Calculated properties

ZnAlSiSb<sub>3</sub> (Cm, No. 8) was studied in the study of doping limits (r2SCAN+rVV10, against HSE06's band edges), where its n-type pinning energy below the CBM equals 0.43 eV and its lowest Fermi level attainable by p-type doping, referenced to the VBM equals -0.29 eV.
GeAs2Se4 (R-3m) was studied in the study of doping limits (r2SCAN+rVV10, against HSE06's band edges), where its n-type pinning energy below the CBM equals 0.95 eV and its lowest Fermi level attainable by p-type doping, referenced to the VBM equals 0.36 eV.
Within the study of doping limits (r2SCAN, against HSE06's band edges), pyrite-type GeN2 (Pa-3) is found to have an n-type pinning energy below the CBM of 1.09 eV, a lowest Fermi level attainable by p-type doping, referenced to the VBM of -0.64 eV and a larger of the n-type and p-type doping limits of 1.09 eV.
Within the study of doping limits (r2SCAN+rVV10, against HSE06's band edges), roquesite (CuInS<sub>2</sub>) is found to have an n-type pinning energy below the CBM of -0.201 eV and a lowest Fermi level attainable by p-type doping, referenced to the VBM of -0.19 eV.
Cu<sub>2</sub>InAlSe<sub>2</sub>S<sub>2</sub> (P1, No. 1) was studied in the study of doping limits (r2SCAN, against HSE06's band edges), where its n-type pinning energy below the CBM equals 0.42 eV, its lowest Fermi level attainable by p-type doping, referenced to the VBM equals -0.17 eV and its lower of the n-type and p-type doping limits equals -0.17 eV.
In2ZrSe3 (P21/m) was studied in the study of doping limits (r2SCAN+rVV10, against HSE06's band edges), where its n-type pinning energy below the CBM equals -0.11 eV and its lowest Fermi level attainable by p-type doping, referenced to the VBM equals -0.14 eV.
CaSc<sub>2</sub>O<sub>4</sub> (Cmcm, No. 63) was studied in the study of doping limits (r2SCAN, against HSE06's band edges), where its n-type pinning energy below the CBM equals -0.82 eV and its lowest Fermi level attainable by p-type doping, referenced to the VBM equals 1.19 eV.
Lu2O3 (Ia-3) was studied in the study of doping limits (r2SCAN, against HSE06's band edges), where its n-type pinning energy below the CBM equals -0.25 eV and its lowest Fermi level attainable by p-type doping, referenced to the VBM equals 0.39 eV.
Mg<sub>2</sub>CdSeS<sub>2</sub> (Cmc2<sub>1</sub>, No. 36) was studied in the study of doping limits (r2SCAN, against HSE06's band edges), where its n-type pinning energy below the CBM equals -0.23 eV and its lowest Fermi level attainable by p-type doping, referenced to the VBM equals 0.20 eV.
CdGaSbTe (R3m) was studied in the study of doping limits (r2SCAN, against HSE06's band edges), where its n-type pinning energy below the CBM equals -0.50 eV and its lowest Fermi level attainable by p-type doping, referenced to the VBM equals -0.06 eV.
Within the study of doping limits (r2SCAN+rVV10, against HSE06's band edges), Ca<sub>3</sub>InP<sub>3</sub> (Pnma, No. 62) is found to have an n-type pinning energy below the CBM of 0.041 eV and a lowest Fermi level attainable by p-type doping, referenced to the VBM of -0.04 eV.
Within the study of doping limits (r2SCAN, against HSE06's band edges), antifluorite K<sub>2</sub>O is found to have an n-type pinning energy below the CBM of 0.43 eV.
Cd2Sn3O8 (C2/m) was studied in the study of doping limits (r2SCAN, against HSE06's band edges), where its n-type pinning energy below the CBM equals -1.10 eV and its lowest Fermi level attainable by p-type doping, referenced to the VBM equals 1.37 eV.
Al2Se3 (Cc) was studied in the study of doping limits (r2SCAN, against HSE06's band edges), where its n-type pinning energy below the CBM equals 0.46 eV, its lowest Fermi level attainable by p-type doping, referenced to the VBM equals -0.09 eV and its larger of the n-type and p-type doping limits equals 0.46 eV.
Within the study of doping limits (r2SCAN, against HSE06's band edges), Cu<sub>2</sub>CdSnTe<sub>2</sub>S<sub>2</sub> (Fmm2, No. 42) is found to have an n-type pinning energy below the CBM of 0.07 eV, a lowest Fermi level attainable by p-type doping, referenced to the VBM of -0.05 eV and a lower of the n-type and p-type doping limits of -0.05 eV.
Within the study of doping limits (r2SCAN+rVV10, against HSE06's band edges), chalcopyrite LiAlTe<sub>2</sub> is found to have an n-type pinning energy below the CBM of 0.87 eV, a lowest Fermi level attainable by p-type doping, referenced to the VBM of 0.29 eV and a larger of the n-type and p-type doping limits of 0.87 eV.
HgGaSbTe (R3m, No. 160) was studied in the study of doping limits (r2SCAN+rVV10, against HSE06's band edges), where its n-type pinning energy below the CBM equals -0.34 eV and its lowest Fermi level attainable by p-type doping, referenced to the VBM equals 0.17 eV.
CaSmAlO<sub>4</sub> (I4mm, No. 107) was studied in the study of doping limits (r2SCAN, against HSE06's band edges), where its n-type pinning energy below the CBM equals 0.54 eV and its lowest Fermi level attainable by p-type doping, referenced to the VBM equals 1.46 eV.
Within the study of doping limits (r2SCAN+rVV10, against HSE06's band edges), HgCdTeSe (R3m, No. 160) is found to have an n-type pinning energy below the CBM of -0.43 eV and a lowest Fermi level attainable by p-type doping, referenced to the VBM of -0.45 eV.
spinel Y<sub>2</sub>MgSe<sub>4</sub> was studied in the study of doping limits (r2SCAN, against HSE06's band edges), where its n-type pinning energy below the CBM equals -0.74 eV and its lowest Fermi level attainable by p-type doping, referenced to the VBM equals 0.36 eV.
Mg4V2O9 (P-3c1) was studied in the study of doping limits (r2SCAN, against HSE06's band edges), where its n-type pinning energy below the CBM equals 0.04 eV and its lowest Fermi level attainable by p-type doping, referenced to the VBM equals 1.72 eV.
Within the study of doping limits (r2SCAN, against HSE06's band edges), Mg<sub>6</sub>SeS<sub>5</sub> (C2/m, No. 12) is found to have an n-type pinning energy below the CBM of 0.045 eV and a lowest Fermi level attainable by p-type doping, referenced to the VBM of 0.23 eV.
Within the study of doping limits (r2SCAN, against HSE06's band edges), BaYCuSe3 (Cmcm) is found to have an n-type pinning energy below the CBM of 0.49 eV, a lowest Fermi level attainable by p-type doping, referenced to the VBM of -0.46 eV and a lower of the n-type and p-type doping limits of -0.46 eV.
Within the study of doping limits (r2SCAN+rVV10, against HSE06's band edges), ScSbTe<sub>3</sub> (R3m, No. 160) is found to have an n-type pinning energy below the CBM of 0.72 eV and a lowest Fermi level attainable by p-type doping, referenced to the VBM of -0.57 eV.